First-principles data

Calculations on the reaction O-SiMe2Cl* + NH3 → O-SiMe2(NH2)* + HCl (co-reactant's ligand exchange; following O-H* + SiMe2Cl2 → O-SiMe2Cl* + HCl; the grafted Si is bonded to one O of the surface) on α-cristobalite SiO2(101) with 4.9 single silanols per nm² (1.63 nm² cell) with transition-state theory on RPBE//r²SCAN+rVV10 (remark: r2SCAN+rVV10 missed its lab check on barriers; a higher saddle may lie on the way) yield a log10 of the reaction rate per free site (s⁻¹) from the gas phase at 1 Torr and 100 °C of -10.1, a log10 of the reaction rate per free site (s⁻¹) from the gas phase at 1 Torr and 200 °C of -7.8, a log10 of the reaction rate per free site (s⁻¹) from the gas phase at 1 Torr and 300 °C of -6.2, a log10 of the reaction rate per free site (s⁻¹) from the gas phase at 1 Torr and 400 °C of -5.1, a base-10 logarithm of the forward reaction rate constant (s⁻¹) from the adsorbed complex at 100 °C of -2.5 and a base-10 logarithm of the forward reaction rate constant (s⁻¹) from the adsorbed complex at 200 °C of 0.4.

With transition-state theory on rev-vdW-DF2//r²SCAN+rVV10, we obtain for the etch step (*Ge)(*GeF)2GeF + HF(g) → (*GeF)2GeF2 + *GeH (HF breaking the Ge-Ge back bond) on Ge(110), with one F on each top Ge atom (1.36 nm² cell) (remark: r2SCAN+rVV10 missed its lab check on barriers) a log10 of the reaction rate per free site in s⁻¹ from the gas phase at 1 Torr and 25 °C of -8.7, a log10 of the reaction rate per free site in s⁻¹ from the gas phase at 1 Torr and 250 °C of -3.5, a log10 of the reaction rate per free site in s⁻¹ from the gas phase at 1 Torr and 600 °C of -0.7, a log10 k (k in s⁻¹, reaction from the adsorbed state, 25 °C) of -3.3, a log10 k (k in s⁻¹, reaction from the adsorbed state, 250 °C) of 3.6 and a log10 k (k in s⁻¹, reaction from the adsorbed state, 600 °C) of 7.3.

Calculations on the reaction SiH2Cl2(g) → SiH2Cl* + Cl* (dissociative adsorption) at two neighbouring rebonded atoms at a step's foot (bare Si and bare Si) on stepped Si(001)-(2×1) with rebonded SB steps, H-terminated except at the reaction site (4.73 nm² slab cell) with transition-state theory on r²SCAN+rVV10 (remark: this method missed its lab check on barriers; a lower path may exist) yield a log10 of the reaction rate per free site in s⁻¹ from the gas at 1 Torr and 400 °C of 2.4, a log10 of the reaction rate per free site in s⁻¹ from the gas at 1 Torr and 600 °C of 2.2, a log10 of the reaction rate per free site in s⁻¹ from the gas at 1 Torr and 800 °C of 2.2, a log10 of the reaction rate per free site in s⁻¹ from the gas at 1 Torr and 1000 °C of 2.2, a log10 of the surface reaction rate constant in s⁻¹, starting from the adsorbed state, at 400 °C of 10.7 and a log10 of the surface reaction rate constant in s⁻¹, starting from the adsorbed state, at 600 °C of 10.9.